We ran r²SCAN+rVV10 on the reaction Al-N-H* + AlMe3 → Al-N-AlMe2* + CH4 (next cycle's ligand exchange; following N-H* + AlMe3 → N-AlMe2* + CH4 and then N-AlMe2* + NH3 → N-AlMe(NH2)* + CH4 and then N-AlMe(NH2)* + NH3 → N-Al(NH2)2* + CH4; the grafted Al is bonded to one N and two NH2 of the surface) on (0001) surface of β-Si3N4 covered with NH2 (6.0 nm⁻²) and NH (6.0 nm⁻²) (1.50 nm² cell) (remark: this method missed its lab check on barriers; other bonds change too) and found that its forward barrier from the adsorbed state is 1.10 eV, its saddle-point energy relative to the reactant asymptote is -0.70 eV and its E_a,rev (from adsorbed products) is 1.80 eV.

When the reaction O-H* + O-Mg(EtCp)* → (O)2Mg* + EtCpH (later ligand exchange; following O-H* + Mg(EtCp)2 → O-Mg(EtCp)* + EtCpH; the grafted Mg is bonded to one O and two OH of the surface) on hydroxylated MgO(111), with 13.1 bridging OH per nm² (0.91 nm² cell) is calculated with r²SCAN+rVV10 (remark: this method missed its lab check on barriers; no saddle was found), the reaction barrier is 2.81 eV.